Simulation summary

HSE06 run on Sn2TiHfO8 (Imm2) (remark: doubtful: it includes the strain energy of another functional's geometry) finished: E_mix (ref. HfTi3O8 and HfSn3O8, both Immm) = 24.76 meV/atom